Simulation summary

Within HSE06 + SOC, free carriers (electrons) in TlNaK2F6 (Fm-3m) is found to have a thermoelectric power at 600 K and a carrier density of 1e+18 cm⁻³ of -542 uV/K, a thermoelectric power at 600 K and a carrier density of 1e+19 cm⁻³ of -345 uV/K, a thermoelectric power at 600 K and a carrier density of 1e+20 cm⁻³ of -162 uV/K and a thermoelectric power at 600 K and a carrier density of 1e+21 cm⁻³ of -45 uV/K. GaAg2BS4 (I-4) was studied in r²SCAN, where its heat capacity per unit mass at constant volume and 298 K equals 0.403 J g⁻¹ K⁻¹.